{"compound": "Zr diffusion along the coincidence interface of Cu(111) with C-terminated 3C-SiC(-1-1-1)", "system": "13:9 surface unit cells, twist angle 13.9°, in-plane strain in SiC of -1.4% and -1.4%", "method": "DFT-r2SCAN", "remark": "this method missed its lab check; an idealized interface", "vacancy-mediated migration barrier of substitutional Zr on Cu sites along [-101], as an Zr–vacancy pair [eV]": 1.55, "vacancy-mediated migration barrier of substitutional Zr on Cu sites along [1-21], as an Zr–vacancy pair [eV]": 1.55}